Calculated properties

Task: estimate the r²SCAN+rVV10 result for the (110) facet of InGaBi₂ in I4̄2d (6.9 Å thin film) (remark: doubtful: it includes the strain energy of another functional's geometry).
Answer: surface energy σ 0.48 J/m²

Q: What does PET-OMat-S (machine-learned potential) give for the (100) facet of NbGeAs in P4/nmm (5.3 Å thin film)?
A: The surface energy σ is 1.50 J/m².

Task: estimate the optPBE-vdW result for the (100) surface of BaPt4Si4 in I4/m (12.7 Å film) (remark: doubtful: it includes the strain energy of another functional's geometry).
Answer: surface energy σ 1.25 J/m²

Q: What does rMS-RPBEl give for the (112̄0) facet of C40 VSi₂ (5.3 Å thin film) (remark: doubtful: it includes the strain energy of another functional's geometry)?
A: The surface energy σ is 2.30 J/m².

Q: What does HSE give for the (112̄0) facet of Mg₄Pd₃Au in R3̄m (11.2 Å thin film) (remark: doubtful: it includes the strain energy of another functional's geometry)?
A: The surface energy σ is 1.05 J/m².

Q: What does MACE-MPA-0 (machine-learned potential) give for the (112̄0) facet of Sc₄Pd₂AuIn in R3̄m (11.8 Å thin film)?
A: The surface energy σ is 0.94 J/m².

Q: What does HSE give for the (110) facet of HfTaAg in P4/nmm (14.4 Å thin film) (remark: doubtful: it includes the strain energy of another functional's geometry)?
A: The surface energy σ is 1.90 J/m².

Q: What does SCAN+rVV10 give for the (112̄0) facet of Sn₂AsTe in R3m (8.2 Å thin film) (remark: doubtful: it includes the strain energy of another functional's geometry)?
A: The surface energy σ is 0.50 J/m².

Task: estimate the SG4 result for the (11-20) surface of Y3C2 in P-3m1 (3.6 Å film) (remark: doubtful: it includes the strain energy of another functional's geometry).
Answer: surface energy σ 1.31 J/m²

Q: What does r²SCAN give for the (100) surface of W3Si4 in I4/mmm (6.3 Å film)?
A: The surface energy σ is 3.07 J/m².

Task: estimate the HSE result for the (100) surface of PtSn2 in P21/c (12.1 Å film) (remark: doubtful: it includes the strain energy of another functional's geometry).
Answer: surface energy σ 0.86 J/m²

Task: estimate the r²SCAN result for the (10-10) surface of Mg5Bi in P-62m (14.4 Å film).
Answer: surface energy σ 0.72 J/m²

Task: estimate the r²SCAN result for the (112̄0) facet of PtPdAgB in R3m (6.1 Å thin film).
Answer: surface energy σ 1.39 J/m²

Task: estimate the SOGGA result for the (110) facet of PdCu₄Zn₅ in P4/mmm (8.3 Å thin film) (remark: doubtful: it includes the strain energy of another functional's geometry).
Answer: surface energy σ 1.54 J/m²

Task: estimate the GGA-PBEsol result for the (101̄1) facet of BaV₂F₆ in P3̄1m (14.3 Å thin film) (remark: not the ground state).
Answer: surface energy σ 0.50 J/m²

Task: estimate the DFT-LDA result for the (10-10) surface of CuPtF6 in R-3 (5.8 Å film) (remark: doubtful: it includes the strain energy of another functional's geometry).
Answer: surface energy σ 0.86 J/m²